Compound & Case & Functional & Result \\
\hline
gaseous Hf(NMe2)2(OiPr)2 & - & PBE0-D3(BJ) & Hf-N bond length (central atom to ligand) 2.035 Å; Hf-O bond length (central atom to ligand) 1.926 Å; intrinsic atomic orbital partial charge on the central hafnium 1.47 e; Bader charge of the central Hf atom 2.56 e \\
first transition state in the aqueous cleavage of the Hf-N bond of Hf(OH)3-NH2 (a cluster model of the oxidised surface of a nitride of Hf) by HF2⁻ & 3 further explicit waters, etchant at 1 mol/L, a path on which the metal first binds the new group; at this point: Hf-F forms & B3LYP-D4/C-PCM & Hf–N distance to the leaving group 2.409 Å; magnitude of the imaginary frequency ν‡ 125 cm^-1; incipient Hf–F bond length 2.853 Å; angle θ between the incipient bond and the bond to the leaving group (LG) 130 degrees \\
gaseous Hf(NMe2)3 & name: tris(dimethylamido)hafnium & ωB97X-D3(BJ) & center-to-ligand Hf-N separation 2.035 Å; N–Hf–N angle 117 degrees \\
transition state in the aqueous cleavage of the Hf-N bond of Hf(OH)3-NHHf(OH)3 (a cluster model of the oxidised surface of a nitride of Hf) by OH⁻ & 3 further explicit waters, etchant at 1 mol/L, hydrolysis; at this point: Hf-N breaks & B3LYP-D4/C-PCM & Hf–N distance to the leaving group 3.461 Å; magnitude of the imaginary frequency ν‡ 62 cm^-1 \\